Computed values

According to r2SCAN+rVV10//rev-vdW-DF2, the conversion of adsorbed Al(CH3)2Cl and adsorbed RuCl2(CO)3 into adsorbed Al(CH3)2Cl2 and adsorbed RuCl(CO)3 on Al/Ru-terminated RuAl(110) (remark: the same calculation in rev-vdW-DF2 missed its lab check; a lower minimum lies just before the saddle; only an estimate, as no saddle converged; the slab's lower magnetic state isn't used; further bonds break past the saddle; the top lies below the separated reactants or products) has a transition-state energy relative to the separately adsorbed reactants of -0.17 eV.